DFT results

U3Ni3Bi4 (space group I-43d) was studied in r2SCAN, where its ρ equals 12.75 g/cm³, its formation energy with respect to competing phases equals -36 meV atom⁻¹ and its energy of cohesion equals 4.30 eV/atom.

Within r2SCAN, monazite-type neodymium arsenate is found to have a ρ of 5.89 g/cm³ and a formation energy with respect to competing phases of 8 meV atom⁻¹.

Tl2TiF6 (space group P-3m1, no. 164) was studied in r2SCAN, where its ρ equals 6.53 g/cm³, its formation energy with respect to competing phases equals -33 meV atom⁻¹ and its energy of cohesion equals 4.57 eV/atom.

Within r2SCAN, Ga2Ge2O7 (space group C2/c, no. 15) is found to have a ρ of 4.98 g/cm³, a formation energy with respect to competing phases of 36 meV atom⁻¹ and an energy of cohesion of 4.93 eV/atom.